{"formula": "GeSi3O8", "sg": "C2/m", "xc": "PBEsol", "hole mass (harmonic mean over directions) [m_e]": 1.240}
{"formula": "hexagonal SnSiC2", "sg": "P63mc", "xc": "PBE", "lattice constant a [Å]": 3.346, "lattice constant c [Å]": 11.02, "density [g/cm³]": 5.312, "mean distance to the nearest neighbour [Å]": 1.961}
{"formula": "BiSbGa2Te6", "case": "sheet, +1.5% biaxial strain in its plane", "xc": "HSE06@PBE", "theoretical smallest direct gap [eV]": 1.103}
{"formula": "orthorhombic CaCdS2O8", "sg": "Amm2", "case": "uniaxial strain ε = +2.4% along [100]", "xc": "LDA", "theoretical band gap [eV]": 3.23}
{"formula": "trigonal Ge2VSbTe5", "sg": "P3m1", "xc": "LDA", "density of states within about 0.2 eV of the Fermi level [states/eV per atom]": 0.449, "spin polarisation near the Fermi level [%]": 91.28, "largest spin moment on one atom [μB]": 2.608}
{"formula": "tetragonal Sr3Fe2O5Br2", "sg": "I4/mmm", "case": "uniaxial strain ε = +0.75% along [001]", "xc": "PBE+D3(BJ)", "magnetic moment [μB per atom]": 0.65}
{"formula": "orthorhombic Cd3SiTe", "sg": "Pmmm", "xc": "WC", "remark": "doubtful", "density of states within about 0.2 eV of the Fermi level [states/eV per atom]": 0.290}
{"formula": "Al2B2N3Sb", "sg": "Amm2", "xc": "PBE", "density [g/cm³]": 3.392, "mean distance to the nearest neighbour [Å]": 1.671, "lattice constant a [Å]": 2.916, "lattice constant b [Å]": 7.782, "lattice constant c [Å]": 10.33, "mean distance from the Sb site to its 2 nearest neighbours [Å]": 2.545}